crystal; space group; case; theory; remark; result
wurtzite GaN; P63mc; Au on Ga's site, charge +1, spin 3/2, about C3v symmetry, nucleus: Ga with 4 N at 1.94 to 1.95 Å, 5.52 Å from the atom with the most spin, mean of 3 alike; DD-PBE0 on HSE06 geometries; the isotropic part lacks core polarization; "⁶⁹Ga isotropic hyperfine coupling -2.44 MHz; axial hyperfine coupling constant b of ⁶⁹Ga (with A∥ = a + 2b) 0.14 MHz"
hydroxylated m-ZrO2(-111) at a bridging OH coverage of 4.5 nm⁻²; -; "O atom (in C11H19O2; bonded to C, and to Zr of the surface; accepting an H bond from O; one of 2 alike) of reacted 2,2,6,6-tetramethyl-3,5-heptanedione (enol) (split into C11H19O2 (on Zr) and H (on O)), adsorbed at an areal density of 0.56/nm²"; r2SCAN ΔSCF on r2SCAN+rVV10 geometries; "its lab check passed, but had no case like this; other products may be lower"; "O 1s binding energy (referenced to the vacuum level of the adsorbate-free surface, calibrated to one measured line) 536.30 eV; ΔBE(O 1s) vs. the substrate peak 1.64 eV; O 1s XPS shift due to initial-state effects, measured from the substrate's own peak 0.90 eV; final-state relaxation term in BE(O 1s) − BE(substrate O 1s) 0.74 eV"
second reaction intermediate of aqueous-phase cleavage of Si(GeH3)(OH)2-GeH3, a SiGe cluster model, at the Si-Ge bond by the F⁻ anion; -; "1 further explicit water, etchant at 1 mol/L, associative path; at this point: with the bond broken and a new group on the center"; B3LYP-D4/C-PCM; -; "r(Si–Ge_leaving) 4.084 angstrom; internuclear separation R(Si–F) of the new bond 1.624 angstrom; ∠(new bond, bond to LG) 154 °"
a shorted capacitor of wurtzite Al0.67Sc0.33N (0001) between Mo(110) electrodes; -; 8 cation planes thick, ordered alloy with zigzag chains of the rarer cation, bcc Mo strained to fit the film, single domain, with 1/3 O added for each outermost cation at its top interface; RPBE on r2SCAN+rVV10 geometries; "not checked against measurements; an interface reacted; such voltages were far off in lab checks, mostly with the wrong sign"; built-in bias from the top-minus-bottom electron barrier difference at zero electric displacement 0.13 V